Computed values

With LDA, we obtain for Ta2Si in I4/mcm a DOS near EF (about ±0.4 eV) of 0.613 states/eV per atom.

Calculations on ordered W0.75Mo0.25 in R-3m with revTPSS yield a DOS near EF (about ±0.4 eV) of 0.515 states/eV per atom.

With r²SCAN, we obtain for Hf3Pd3Cu2AuIn3 in Imm2 a DOS near EF (about ±0.4 eV) of 0.386 states/eV per atom, a Γ-point frequency of the computational cell's topmost phonon branch of 172.4 1/cm and an excess enthalpy over a mechanical mixture of F-43m HfPdCuIn and F-43m HfPdAuIn of 5.925 meV atom⁻¹.

With LDA, we obtain for Y3La5Mg4 in I4/mmm a DOS near EF (about ±0.4 eV) of 1.175 states/eV per atom.

With HSE, we obtain for CuNi2FeN in P4/mmm a DOS near EF (about ±0.4 eV) of 0.143 states/eV per atom, a spin polarization P close to the Fermi level of -40.96 % and a maximum site-projected spin moment of 3.008 μB.

Calculations on LiMg3La2Pd4 in C222 with optB88-vdW yield a DOS near EF (about ±0.4 eV) of 0.498 states/eV per atom and an excess enthalpy over a mechanical mixture of I4/mmm Mg2LaPd2 and I4/mmm Li2LaPd2 of -4.044 meV atom⁻¹.

Calculations on Hf2ZrS2TeSe3 in Cm with LDA yield a DOS near EF (about ±0.4 eV) of 0.170 states/eV per atom.

Calculations on Ta2RhAl3 in P63/mmc with mBEEF yield a DOS near EF (about ±0.4 eV) of 0.535 states/eV per atom.

With GGA-PBEsol, we obtain for Re2FeAl in Pmmm (remark: doubtful) a DOS near EF (about ±0.4 eV) of 0.856 states/eV per atom and a maximum site-projected spin moment of 1.003 μB.

Calculations on PtAg5 in Pmmm with GGA-PBEsol yield a DOS near EF (about ±0.4 eV) of 0.320 states/eV per atom.

With GGA-PBEsol, we obtain for PbGeP2 in I-42d a DOS near EF (about ±0.4 eV) of 0.113 states/eV per atom and a Γ-point frequency of the computational cell's topmost phonon branch of 372.9 1/cm.

With N12, we obtain for ordered Hf0.2Ti0.8Se2 in P-3m1 a DOS near EF (about ±0.4 eV) of 0.382 states/eV per atom.